When ThCu₂H₂ (P6/mmm) is calculated with r2SCAN, the lowest zone-centre optic mode frequency (negative when imaginary) is -106.5 cm-1.
When SiGe (P3m1) (under an applied pressure of 4 GPa) is calculated with PBE, the harmonic mean of the directional hole effective masses is 0.154 m_e.
We ran r2SCAN on Y₂Sc₃Al₂InN₈ (Pmm2) and found that its volume per atom is 11.7 Å³/atom.
We ran rigid-ion Morse (force field) on CaZnO₂ (R3m) and found that its elastic modulus C11 is 111.8 GPa, its elastic modulus C12 is 70.13 GPa, its elastic modulus C13 is 74.63 GPa, its elastic modulus C33 is 203.7 GPa and its elastic modulus C44 is -4.40 GPa.
We ran PBEsol on Pb₂MgSSe₂ (Immm) and found that its volume per atom is 25.1 Å³/atom.
When NiCuAl2 (P4/mmm) is calculated with r2SCAN, the E_form is -0.48 eV atom⁻¹.
When Sn₂GeSiO₈ (Pm) ((001) in-plane biaxial strain of +1.5%, no out-of-plane cell relaxation) is calculated with SevenNet-0+D3(BJ) (machine-learned potential), the strain energy is 7.188 meV/atom and the average in-plane stress (tensile positive) is 7.079 GPa.
When In₆PAs₃Sb₂ (Pmm2) is calculated with PET-MAD-S 1.6+D3(BJ) (machine-learned potential), the E_form is -0.29 eV atom⁻¹.
We ran PBEsol on MgZnO₂ (P3m1) (uniaxial [0001] strain of +1.5%) (remark: without LO-TO splitting) and found that its highest optical phonon frequency at Γ is 531 cm-1.
We ran r2SCAN on Mg2ZnSi2 (P2/c) and found that its E_form is 0.10 eV atom⁻¹.
We ran HSE06@PBE on Pb₃S₂Se (I4/mmm) (uniaxial [001] strain of +1.5%) and found that its calculated lowest direct bandgap is 0.755 eV.
We ran PBE on GaAl₂N₃ (P3m1) (-2% (0001) biaxial strain) and found that its electron band mass is 0.29 m_e.